Calculated properties

Al2O3 (amorphous, 7.2 surface OH per nm²), surface Al atom (bonded to 4 O, and to N of the adsorbate; 1.0 Å below the adsorbate-free surface's top heavy atom) beside intact adsorbed Ta(NMe2)5, 0.45 nm⁻² coverage
functional: PBEsol ΔSCF on r2SCAN+rVV10 geometries
remark: its lab check passed, but had no case like this; one small patch, and a learned potential made the glass; the surface is metastable, as it has a lower form; partly dissociated, with a bond stretched by over 18%; at best metastable, as a reacted form is lower; a bond of the surface opens
ΔEB(Al 2p3/2) relative to the substrate line: 0.16 eV

zinc-blende boron arsenide, silicon–arsenic complex (Si_B–As_B), net charge -1 e
functional: r2SCAN
remark: such values missed their lab check; one k-point can split like atoms by about 0.3 eV
ΔEB(As 3d) w.r.t. perfect bulk (initial-state approx., 1 atom, 1.3 Å from defect center): -0.91 eV
ΔEB(As 3d) w.r.t. perfect bulk (initial-state approx., 1 atom, 2.0 Å from defect center): -1.16 eV
initial-state As 3d core-level binding-energy shift relative to the perfect crystal, averaged over 2 atoms 2.7 Å from the defect center: -0.23 eV
initial-state As 3d BE shift vs. pristine bulk (one atom at 3.0 Å from the defect center, lower-valued of 2 distinct environments there): -0.34 eV
initial-state chemical shift of the arsenic 3d binding energy, referenced to the perfect lattice, for the atom with the higher value of 2 distinct kinds lying 3.0 Å from the centre of the defect: -0.24 eV
ΔEB(As 3d) w.r.t. perfect bulk (initial-state approx., 1 atom, 3.5 Å from defect center): -0.62 eV

HZO in Pc, chromium-for-hafnium substitution, polar orthorhombic phase, Hf and Zr in alternate (001) planes, charge -2, spin 2, about C1 symmetry, nucleus: Zr with 7 O at 2.05 to 2.24 Å, 3.39 Å from the atom with the most spin
functional: DD-PBE0 on HSE06 geometries
remark: hardly checked against measurements for such a metal; the isotropic part lacks core polarization
axial hyperfine parameter b of ⁹¹Zr (defined by A∥ = a + 2b): -0.18 MHz

amorphous InGaO_x (In/Ga = 2/1), O atom (bonded to 2 In and 1 Ga; 3.10 Å from the defect) at an O vacancy holding one H (charge +1; as H on metal; the missing O was bonded to 1 In and 2 Ga; nearest metals Ga at 1.8 Å, Ga at 2.0 Å, In at 2.6 Å, In at 3.3 Å and In at 3.3 Å)
functional: r2SCAN
remark: such values missed their lab check; a learned potential made the glass
C_Q(¹⁷O): 5.20 MHz
ηQ: 0.86

monoclinic zirconium dioxide in P2_1/c, titanium–fluorine complex (Ti_Zr–F_O), charge -1, spin 1, on the O site with 3 Zr at a mean 2.09 Å, about C1 symmetry, nucleus: Zr with 7 O at 2.09 to 2.27 Å, 3.28 Å from the atom with the most spin
functional: r2SCAN on HSE06 geometries
remark: hardly checked against measurements for such a metal; the isotropic part lacks core polarization; in a test radical the isotropic part was over 25% off the all-electron value
axial hyperfine parameter b of ⁹¹Zr (defined by A∥ = a + 2b): -0.76 MHz

monoclinic hafnia in P2_1/c, fluorine–zirconium complex (F_i–Zr_Hf), charge -1, atom: F with 2 Hf at 2.15 to 2.29 Å, 6 O at 2.26 to 2.58 Å and 1 Zr at 2.43 Å, part of the defect
functional: r2SCAN ΔSCF
remark: such values missed their lab check, which had only other elements
F 1s core-level binding energy shift relative to substitutional F on the O site in charge state +1: -2.16 eV
F 1s BE shift due to initial-state effects, relative to the F-on-O defect at q = +1: -1.97 eV
final-state relaxation contribution to the F 1s BE shift (reference: F on the O sublattice at charge +1): -0.19 eV

the reaction IrCl(CO)3* → IrCl(CO)2* + CO* on Al/Ir-terminated IrAl(110) precovered with 5.9 Cl per nm², 1.02 nm² cell
functional: rev-vdW-DF2
remark: this method missed its lab check on clean surfaces' barriers; the layer rearranges into a higher form than its reference, and a lower one may exist; an adsorbed state may be short-lived; the surface itself rearranges; further bonds break past the saddle
activation barrier relative to the adsorbed reactant: 0.44 eV

an extra Sb atom in amorphous sp²-bonded BN, Fermi level at mid-gap
functional: PBEsol on r2SCAN geometries
remark: not checked against measurements; the glass is a bond-switching model; the guest binds to a flaw of the glass in some cells
preferred charge state: 0.00 e

P on Si's site with added H near the interface of nitrided SiO2 on the polar faces of 4H-SiC, 0.7 Å from interface 1 into the 4H-SiC, Si-face (0001) 4H-SiC in contact with nitrided SiO2
functional: HSE06
remark: one site in one model; this method missed its lab check
thermodynamic charge-state transition energy (+2/0) measured from the valence band top of 4H-SiC: 1.04 eV

amorphous In-Zn oxide (In:Zn = 1:3), In atom (with a share of the trapped electrons; neighbours O at 2.11, 2.22 and 2.27 Å; nearest metal Zn at 2.72 Å; 1.88 Å from the defect) at an O vacancy holding one H (charge -1; as H on metal; the missing O was bonded to 3 In and 1 Zn; nearest metals Zn at 1.8 Å, In at 1.9 Å, Zn at 2.0 Å, In at 2.8 Å and In at 3.7 Å)
functional: HSE06 on r2SCAN geometries
remark: such values missed their lab check, which had only other elements; a learned potential made the glass; it may ionize in a larger cell; metals trap two of the electrons, and in HSE06 such forms are almost never as stable as charge +1; includes a lasting rearrangement of the glass
quadrupole coupling constant C_Q of ¹¹⁵In: -455 MHz
ηQ: 0.33

aqueous deprotonation reaction [Pb(C3H3O4)(H2O)3]⁺ → [Pb(C3H2O4)(H2O)3] + H⁺, ligand, in any protonation state: malonate
functional: r2SCAN-D4/SMD//B3LYP-D4 with 12 explicit outer waters
remark: the same calculation in ωB97M-V/SMD missed its lab check; the method's mean absolute error on like measurements is 2.6 log units
acid dissociation constant (pKa) at 25 °C: -1.4

PtAl2 in Fm-3m, Ti migration by the vacancy mechanism, on Al's site, paired with a vacancy of Al
functional: RPBE on r2SCAN geometries
remark: not checked against measurements
solute–vacancy binding enthalpy at 0 K (positive when the pair is bound): 0.10 eV

the product complex of the gas-phase protolysis NiCp2 + HBr → NiCpBr + CpH, triplet
functional: ωB97X-D3(BJ)
ΔS(298 K, 1 bar) relative to separated reactants: -107.9 J/(mol K)
sum of Hirshfeld charges on the atoms of the first reactant: 0.29 e
net spin population on the first reactant fragment: 1.89

In at the coincidence boundary between Mo (110) and TiN (001), area per solute 0.84 nm², supercell with 12:10 surface cells, rotation angle 26.2°, in-plane strains in TiN of -1.9% and -4.1%
functional: r2SCAN
remark: not checked against measurements; an idealized interface, with no sites tried inside the TiN; the fracture surfaces are metastable
free-surface segregation energy of a solute from a substitutional site in bulk Mo to the Mo fracture surface (negative if bound): -2.57 eV

zero-bias MIM junction of FE HfO2(001) (Pca2_1) with W(110) on both sides, 8 cation planes thick, bcc W strained to fit the film, abrupt single-domain model, polarization counted from cubic fluorite, with 1/2 O added for each outermost cation at its top interface, polarized away from the top interface
functional: LDA on r2SCAN+rVV10 geometries
remark: not checked against measurements
out-of-plane internal field E_int in the film (positive if parallel to the polarization): 1.7 MV/cm

otherwise H-passivated Si(001)-(2×1) surface, band of the rock of SiH3 bonded to Ge (2 modes per cell) at the reacting site after the step SiH3Cl(g) → SiH3* + Cl* (at neighbouring atoms of two dimers in one row (bare Ge and bare Ge)), 2.4 nm² per periodic cell
functional: r2SCAN+rVV10
remark: not checked against measurements; the product may have lower forms
IR intensity per cell with the field normal to the surface: 0.9 km/mol

clean Cu(111), C atom (in C10H10La; bonded to H, 2 C and La; one of 10 alike) of reacted LaCp3 (split into C10H10La (on Cu) and C5H5 (on Cu)), 1.14 nm⁻² coverage
functional: PBEsol ΔSCF on r2SCAN+rVV10 geometries
remark: its lab check passed, but had no case like this; other products may be lower; a charge-transfer final state, so the main line may lie higher
C 1s core-level binding energy relative to EF (calibrated against one experimental peak): 284.64 eV

hexagonal gallium nitride, vacancy–magnesium complex (Vac_Ga–Mg_Ga), overall spin moment 0 μB when the defect charge is 0, 1 μB when it is -1, metastable arrangement when it is -1
functional: HSE06
remark: a lower electronic state was found; such values missed their lab check
E_rel (q = 0, from the q = -1 geometry): 1.04 eV
mean number of phonons emitted (Huang–Rhys factor) on relaxing in charge state 0 from the charge -1 geometry: 24
effective mode energy in charge state 0, one-dimensional 0/-1 configuration coordinate: 41 meV
E_rel (q = -1, from the q = 0 geometry): 1.02 eV
mean number of phonons emitted (Huang–Rhys factor) on relaxing in charge state -1 from the charge 0 geometry: 25
effective mode energy in charge state -1, one-dimensional 0/-1 configuration coordinate: 37 meV

hydroxylated hexagonal La2O3(0001) surface with 10.0 OH/nm², band of the Hf-O stretch of O bonded to Hf and three La (mixed with the La-O stretch of O bonded to Hf and three La; one mode per cell) at the reacting site before the step O-H* + O-HfCl3* → (O)2HfCl2* + HCl (earlier: HfCl4 binds at O-H and loses Cl as HCl), 1.2 nm² per periodic cell
functional: rev-vdW-DF2
remark: one of several forms of this termination
average length of the stretching bonds: 1.964 Å

sphalerite (zinc sulphide), interstitial nickel
functional: HSE06
remark: a lower state may be missing; less sure for a partly filled d or f shell; the host's gap may be too narrow; this method missed its lab check
(+2/+1) level relative to the valence band maximum: 0.40 eV
(+2/+1) level's depth below the conduction band minimum: 2.98 eV
(+1/0) level relative to the valence band maximum: 2.27 eV
(+1/0) level's depth below the conduction band minimum: 1.11 eV

ordinary near-interface O atom in the SiO2/Si(110) system, 0.7 Å into the amorphous SiO2 from interface 1, total charge +1, reaction: H in a bond of the channel → H on the interface's O
functional: HISS + transition-state theory with a kT/h prefactor
remark: one path at one site in one model; the reactants have a lower arrangement; not checked against measurements
common logarithm of the forward rate coefficient in s⁻¹, with zero-point correction, at 125 °C: -5.9
common logarithm of the forward rate coefficient in s⁻¹, with zero-point correction, at 400 °C: 2.0

gaseous ZrCl3(NiPr2)⁺, doublet, cation of: trichloro(diisopropylamido)zirconium
functional: ωB97X-D3(BJ)
Zr Hirshfeld charge: 0.69 e
Hirshfeld partial charge on each chlorine atom: -0.09 e
Hirshfeld charge on the diisopropylamide ligand: 0.59 e
Hirshfeld spin density on Zr: 0.04
unpaired spin population on each chlorine from Hirshfeld analysis: 0.00
Hirshfeld spin population on the N(iPr)2 ligand: 0.94

pristine ZrN(100), ordered monolayer of the amine C6H7N (R-NH2 → RNH2*, R = phenyl), coverage 3.18 molecules nm⁻², 1 per surface cell
functional: BEEF-vdW on rev-vdW-DF2 geometries
remark: not checked against measurements
per-molecule reaction energy ΔEr (from the uncoated surface and gaseous reactant, ΔEr < 0 favorable): -0.83 eV
bare-surface work function Φ0: 2.71 eV

Aurivillius-phase strontium bismuth tantalate in Cmc2_1, arsenic-for-tantalum substitution
functional: r2SCAN with HSE06 band edges + a polaron self-interaction correction
zero-phonon energy for electron capture at a centre of charge +1: 2.99 eV
relaxation energy E_rel (electron capture, initial charge +1): 1.11 eV
mean phonon energy of the q → q − 1 electron-capture transition with q = +1: 55 meV
Huang–Rhys factor (lower bound) for electron capture in the +1 charge state: 20.1
classical barrier height Eb for radiationless electron capture at defect charge +1: 0.79 eV
PL FWHM (300 K, electron capture, initial charge +1): 0.66 eV

gaseous SnO(OH)2, name: dihydroxooxotin
functional: G0W0@ωB97X-D3(BJ)//ωB97X-D3(BJ)
remark: not checked against measurements
BE of occupied level 2 (levels counted from the highest, degeneracies grouped): 12.1 eV
BE of occupied level 3 (levels counted from the highest, degeneracies grouped): 12.7 eV
BE of occupied level 4 (levels counted from the highest, degeneracies grouped): 13.4 eV
BE of occupied level 5 (levels counted from the highest, degeneracies grouped): 13.5 eV
BE of occupied level 6 (levels counted from the highest, degeneracies grouped): 14.7 eV
BE of occupied level 7 (levels counted from the highest, degeneracies grouped): 17.5 eV

CH3NC(CH3)O* + O* → CH3C(O)NCH2* + OH* step on the (0001) surface of Co
functional: harmonic transition-state theory on r2SCAN+rVV10//rev-vdW-DF2
remark: the same calculation in rev-vdW-DF2 missed its lab check on barriers
log₁₀(k1/s⁻¹), forward step, per site with θ = 1 for each adsorbed reactant, T = 200 °C: 2.0
log₁₀(k1/s⁻¹), forward step, per site with θ = 1 for each adsorbed reactant, T = 300 °C: 3.9
log₁₀(k1/s⁻¹), forward step, per site with θ = 1 for each adsorbed reactant, T = 400 °C: 5.2
log10(k_rev/s⁻¹) at 300 °C, per site at unit coverages: 6.4

GaN (P63mc) with F on 1.39% of the N sites (6.1×10²⁰ cm⁻³), periodic array of neutral dopants, at the undoped r2SCAN lattice, second-lowest competing form, site symmetry m
functional: r2SCAN
remark: not checked against measurements
energy relative to the preferred form with site symmetry m: 0.01 eV
average distance from F to its nearest neighbors: 2.238 Å
shortest F nearest-neighbor distance: 1.917 Å
maximum nearest-neighbour distance of F: 2.867 Å
displacement of the F atom from its ideal lattice site: 1.09 Å

amorphous oxide with a metal composition of In:Ga:Zn = 1:3:6, O atom (bonded to 1 In and 2 Ga; 2.97 Å from the defect) at interstitial H (charge -1; as H on metal; nearest metals Ga at 1.6 Å, Ga at 2.0 Å, Ga at 2.9 Å, In at 3.0 Å and Zn at 3.3 Å)
functional: r2SCAN
remark: such values missed their lab check; a learned potential made the glass; usually not the lowest form at this charge
C_Q(¹⁷O): 5.90 MHz
ηQ: 0.32

MoH2Cp2 adsorbed on Mo(321) precovered with 1.8 (Cp) per nm², slab cell with a surface area of 1.67 nm²
functional: rev-vdW-DF2
remark: this method missed its lab check on clean surfaces; an adsorbate's ring lies on the surface, and has nearly left its metal; an adsorbed state may be short-lived; it may split as it lands
adsorption energy (negative values indicate binding): -3.35 eV
change in adsorbate binding energy from the clean surface (positive = weakened, negative = strengthened): 1.20 eV

amorphous InZnO_x (In/Zn = 1/5), Zn atom (bonded to 4 O; 3.41 Å from the defect) at an O vacancy (charge +2; the missing O was bonded to 1 In and 3 Zn; nearest metals Zn at 2.4 Å, Zn at 2.5 Å, Zn at 2.7 Å, Zn at 3.1 Å and In at 3.1 Å)
functional: HSE06 on r2SCAN geometries
remark: such values missed their lab check; a learned potential made the glass; includes a lasting rearrangement of the glass
⁶⁷Zn quadrupolar coupling constant C_Q: 16.2 MHz

bare β-Si3N4(0001), Si atom (bonded to H and 3 Cl, and to N of the surface) of intact adsorbed SiHCl3, coverage 0.67 per nm²
functional: HSE06 ΔSCF on r2SCAN+rVV10 geometries
remark: its lab check passed, but had no case like this; the surface is metastable, as it has a lower form; at best metastable, as a reacted form is lower; less sure, as electrons probably drifted into a level that the hole pulls down
Si 2p3/2 binding energy (referenced to the vacuum level of the adsorbate-free surface, calibrated to one measured line): 109.62 eV
ΔEB(Si 2p3/2) relative to the substrate line: 2.81 eV

zero-bias MIM junction of FE ZrO2(111) (Pca2_1) with Ru(0001) on both sides, 6 cation planes thick, hcp Ru strained to fit the film, abrupt single-domain model, polarization counted from cubic fluorite, with 1/2 O added and 1/2 H added for each outermost cation at its top interface, polarized toward the top interface
functional: LDA on r2SCAN+rVV10 geometries
remark: not checked against measurements
electron barrier shift ΔΦe at the upper interface (nonstoichiometric minus stoichiometric): 0.41 eV